Simulation summary

r2SCAN predicts that MgLaRh<sub>4</sub> [F-43m, cubic] has an electron-phonon coupling constant λ of 0.702 and an electrons' mean free path at 300 K of 2.627 nm. PBEsol gives HfRe [Pm-3m, cubic] (in the TiRe lattice) an electron-phonon coupling constant λ of 0.257 and an electrons' mean free path at 300 K of 20.15 nm.